| Compound | Symmetry | System | Theory | Remark | Result |
|---|---|---|---|---|---|
| Nb4N3 | I4/mmm | K on Nb's site, the lowest of the inequivalent sites, rich limits set by the pure elements or spontaneous vacancies, ignoring other compounds | RPBE on r2SCAN geometries | not checked against measurements | defect formation energy of dissolved K, Nb-rich chemical potentials, bulk K reference 4.30 eV; defect formation energy of dissolved K, N-rich chemical potentials, bulk K reference 2.93 eV |
| OH-terminated α-cristobalite SiO2(101) bearing 4.9 single Si–OH groups per square nanometer | - | O atom (in CH3AlClO3; bonded to 2 O) of the adsorbed product of the step O-AlMeCl* + O3 → O-AlCl(CH2-OOOH)* (earlier: AlMe2Cl monomer binds at O-H and loses Me as CH4), surface concentration Γ = 0.61 nm⁻² | r2SCAN ΔSCF on r2SCAN+rVV10 geometries | its lab check passed, but had no case like this; the product may have lower forms; less sure, as electrons probably drifted into a level that the hole pulls down | O 1s core ionization energy (relative to the vacuum level of the surface with no adsorbate, calibrated using one experimental peak) 541.01 eV; O 1s binding energy shift relative to the substrate peak 3.03 eV; final-state (screening) contribution to the O 1s binding energy shift from the substrate line -0.41 eV |
| GaP | - | Ag atom occupying a Ga lattice site, spin magnetic moments of 2 and 1 μB in charge states 0 and -1, respectively | r²SCAN | the spin is unsure; such barriers missed their lab check, and real ones can be far lower | activation barrier for capture of a hole at charge -1, Marcus model 0.16 eV |
| vacancy-compensated Li-doped wurtzite ZnO (Li on 4.17% of cation sites, vacancies on 2.08% of O sites) | - | stress-free, one Zn46Li2O47 SQS, most favourable unconstrained ferroelectric reversal path identified in a cell of 48 f.u. | HSE06 on r2SCAN+rVV10 geometries | - | calculated energy band gap (at the transition state) 2.55 eV |
| amorphous In-Ga-Zn oxide (In:Ga:Zn = 3:1:1) | - | In atom (bonded to 6 O; 3.44 Å from the defect) at an O vacancy holding one H (charge +1; as H on metal; the missing O was bonded to 1 In and 2 Ga; nearest metals Ga at 1.9 Å, Ga at 2.2 Å, In at 2.8 Å, In at 3.4 Å and In at 3.5 Å) | HSE06 on r2SCAN geometries | such values missed their lab check, which had only other elements; a learned potential made the glass | ¹¹⁵In quadrupolar coupling constant C_Q -315 MHz |
| zinc-blende SiGe | F-43m | Ta on Si's site, an ordered alloy, charge 0, spin 1/2, about D2d symmetry, nucleus: Ge with 3 Si at 2.39 to 2.40 Å and 1 Ta at 2.53 Å, 2.53 Å from the atom with the most spin, mean of 4 alike | r2SCAN on HSE06 geometries | the isotropic part lacks core polarization | isotropic ⁷³Ge hyperfine constant 12.0 MHz; anisotropic ⁷³Ge hyperfine coupling constant b (A∥ = a + 2b) 0.53 MHz |
| •N≡Si2Al dangling bond with an added F, near the interface of Si3N4 on polar-face Al0.25Ga0.75N | - | 1.1 Å into the a-Si3N4 layer from interface 1 with the (0001) metal face of Al0.25Ga0.75N | TASK | one site in one model; a lower structure may be missing; the passivant doesn't stay bonded at the defect; the defect moves or rebonds away from this site; the same calculation in HSE06 missed its lab check | defect transition level (-1/-2) above E_V of Al0.25Ga0.75N 1.27 eV |
| diamond-cubic Ge | Fd-3m | interstitial Mn, at the measured lattice, charge +1, spin 2, about C3v symmetry, nucleus: Mn with 10 Ge at 2.46 to 2.89 Å, part of the defect and with the most spin | PBEsol on HSE06 geometries | - | atomic spin population (Voronoi partitioning) 3.540 electrons |
| amorphous indium gallium oxide with an atomic In:Ga ratio of 3:1 | - | O atom (bonded to 3 In and 1 Ga; 2.65 Å from the defect) at interstitial H (charge -1; as a hydroxyl; nearest metals In at 2.4 Å, In at 2.6 Å, In at 2.8 Å, In at 2.8 Å and In at 3.5 Å) | r²SCAN | such values missed their lab check; a learned potential made the glass; it may ionize in a larger cell; metals trap two of the electrons, and in HSE06 such forms are almost never as stable as charge +1; includes a lasting rearrangement of the glass | oxygen-17 quadrupolar coupling C_Q 2.52 MHz; η (EFG) 0.67 |
| monoclinic HfO2 | - | complex formed by an Y atom occupying a Hf lattice site and the Cu interstitial, charge -1, spin 1/2, about C1 symmetry, nucleus: Hf with 7 O at 2.02 to 2.32 Å and 1 Cu at 2.57 Å, 2.57 Å from the atom with the most spin | PBEsol on HSE06 geometries | hardly checked against measurements for such a metal; this charge is never the stable one; the orbital term is left out, and may be large; the isotropic part lacks core polarization | A_iso(¹⁷⁷Hf) 24.9 MHz; dipolar ¹⁷⁷Hf hyperfine coupling constant T (A∥ = a_iso + 2T) 7.03 MHz |
| AlN | - | K atom occupying an Al lattice site, charge +1, spin 3/2, about C3v symmetry, nucleus: N with 4 Al at 1.90 to 1.97 Å and 1 K at 2.92 Å, 3.19 Å from the atom with the most spin | r2SCAN on HSE06 geometries | a state with opposed spins is lower; the ground state is unsure | C_Q(¹⁴N) 0.22 MHz; atomic spin population (Voronoi partitioning) 0.023 electrons |
| the reaction SiH3N(CH3)2* → N(CH3)2* + SiH3* on Ni/Si-terminated NiSi(010) (axes b < a < c) | - | - | rev-vdW-DF2 | not checked against measurements; a pose with a barely broken bond is lower | reaction energy E_rxn, non-interacting separate adsorbates -0.11 eV |
| rutile TiO2 | P42/mnm | Fe on Ti's site, net spin 5 μB at charge -1 and 4 μB at charge -2 | r²SCAN | depends on the cell's size; such energies were too low in their lab check | E_opt (vertical), electron photoionization to the conduction band from charge -2 0.85 eV |
| a-InGaZnO (In:Ga:Zn = 1:3:2) | - | O atom (neighbours Ga at 1.93 Å (which has 4 O), Ga at 1.93 Å (4 O), Zn at 1.99 Å (4 O), Zn at 2.16 Å (4 O); 1.76 Å from the defect) at an O vacancy (charge +2; the missing O was bonded to 1 In, 1 Ga and 2 Zn; nearest metals Ga at 2.0 Å, Zn at 2.1 Å, Zn at 2.5 Å, In at 2.7 Å and Ga at 3.5 Å) | r2SCAN ΔSCF | not checked against measurements; a learned potential made the glass; includes a lasting rearrangement of the glass; without the cell's charged background, about 0.2 eV higher per unit of positive charge | O 1s chemical shift in binding energy, referenced to the average of all O sites in the defect-free film 0.96 eV |
| a-InGaZnO (In:Ga:Zn = 2:1:2) | - | O atom (bonded to 1 Ga and 2 Zn; 2.77 Å from the defect) at interstitial H (charge -1; as H on metal; nearest metals Zn at 1.6 Å, Ga at 2.9 Å, In at 3.0 Å, Zn at 3.0 Å and In at 3.5 Å) | HSE06 on r2SCAN geometries | such values missed their lab check; a learned potential made the glass; usually not the lowest form at this charge | oxygen-17 quadrupolar coupling C_Q 5.23 MHz |
| single Co atom adsorbed on Rh(111) at a biaxial strain of −3% | - | - | r2SCAN+rVV10 | this method missed its lab check on metal adatoms; the slab's magnetism may be an artefact | ΔE_ads from the free atom (negative = exothermic) -3.762 eV |
| Hf0.5Zr0.5O2 in the tetragonal P42/nmc structure with Sc replacing 6.25% of the cations and Cl replacing 3.12% of the anions | - | zero stress, one Hf15Zr15Sc2O62Cl2 special quasirandom structure (SQS) | GGA-PBEsol | not checked against measurements; the tetragonal cell is distorted, and is tetragonal only on average | direction-averaged optical permittivity 5.32 |
| clean monoclinic ZrO2(-111) surface | - | O atom (in C12H10Co2O6; bonded to C, and to Zr of the surface; O-C 1.24 Å, O-surface Zr 2.22 Å) of reacted dicobalt hexacarbonyl tert-butylacetylene (rearranged), surface concentration Γ = 0.75 nm⁻² | r2SCAN ΔSCF on r2SCAN+rVV10 geometries | its lab check passed, but had no case like this; other products may be lower | O 1s core ionization energy (relative to the vacuum level of the surface with no adsorbate, calibrated using one experimental peak) 536.88 eV; O 1s binding energy shift relative to the substrate peak 1.73 eV; initial-state part of BE(O 1s) − BE(substrate O 1s) 1.25 eV; final-state (screening) contribution to the O 1s binding energy shift from the substrate line 0.48 eV |
| Ti5Si3 | P63/mcm | Ar trapped at a vacancy of Ti, the lowest of the inequivalent Ti sites, Ar next to 5 Ti and 3 Si | r²SCAN | - | shortest Ar-Ti interatomic distance 2.51 angstrom; shortest Ar-Si interatomic distance 2.97 angstrom; Ar offset from the closest perfect-lattice Ti position (a vacancy) 1.65 angstrom |
| splitting of surface-bound MoF3 into surface-bound MoF2 and one fluorine adatom on the molybdenum/silicon-terminated (110) face of tetragonal MoSi2 | - | - | rev-vdW-DF2 | this method puts whole depositions too far uphill | reaction energy E_rxn, non-interacting separate adsorbates 0.12 eV |
| interstitial C atom close to the interface between SiO2 and 4H-SiC(11-20) | - | 1.3 Å into the amorphous SiO2 from interface 2, bonded to 1 C + 1 H + 1 O + 1 Si at charge +2, bonded to 1 O + 2 Si at charge -2 | HSE | one site in one model; a metastable level; the defect moves or rebonds away from this site; this method missed its lab check; includes rebonding | vertical transition level for charge +2 to +1 above the VBM of 4H-SiC 2.27 eV; relaxation energy after the vertical transition from charge +2 to +1 1.02 eV; ΔQ (+2/+1) 11.1 amu^½ Å |
| regular Si-Si bond site near the interface in model 2 of the SiO2/Si(001) stack | - | 1.9 Å into the Si from interface 1, total charge 0, reaction: Si-Si + NH3 → Si-NH2 + H-Si | r2SCAN + transition-state theory with a kT/h prefactor | one path at one site in one model; an end point may not be fully relaxed; more than one step, with one saddle converged; not checked against measurements | log10 of the backward rate constant in s⁻¹, including ZPE correction, at 125 °C -11.3; log10 of the backward rate constant in s⁻¹, including ZPE correction, at 400 °C -1.2 |
| amorphous indium gallium oxide with an atomic In:Ga ratio of 1:1 | - | Ga atom (bonded to 4 O; to 5 O without the defect; 3.35 Å from the defect) at interstitial H (charge -1; as H on metal; nearest metals In at 1.8 Å, In at 2.1 Å, In at 3.1 Å, Ga at 3.3 Å and Ga at 3.3 Å) | r²SCAN | such values missed their lab check; a learned potential made the glass; usually not the lowest form at this charge; includes a lasting rearrangement of the glass | ⁷¹Ga quadrupole coupling constant (C_Q) -15.2 MHz; η (EFG) 0.80 |
| amorphous indium zinc oxide with an atomic In:Zn ratio of 1:2 | - | Zn atom (bonded to 5 O; to 4 O without the defect; 3.86 Å from the defect) at an O vacancy holding two H (charge 0; as two H on metals; the missing O was bonded to 2 In and 1 Zn; nearest metals Zn at 1.8 Å, In at 1.9 Å, In at 2.4 Å, In at 3.1 Å and Zn at 3.6 Å) | LAK on r2SCAN geometries | such values missed their lab check; a learned potential made the glass | C_Q(⁶⁷Zn) -20.4 MHz |